Compound & Symmetry & System & Method & Remark & Li 1s core-level binding energy shift relative to substitutional Li on the Ga site in charge state -2 [eV] & Li 1s BE shift due to initial-state effects, relative to the Li-on-Ga defect at q = -2 [eV] & Final-state screening term in ΔE_B(Li 1s) relative to Li_Ga(q = -2) [eV] \\
\hline
beta-Ga2O3 & C2/m & Li on Ga's site next to S on O's site, charge -2, on the O site with 3 Ga at 1.84 to 1.94 Å and the Ga site with 4 O at 1.84 to 1.87 Å, atom: Li with 3 O at 1.82 to 1.87 Å and 1 S at 2.27 Å, part of the defect & r2SCAN ΔSCF & such values missed their lab check, which had only other elements & -0.84 & -0.45 & -0.39 \\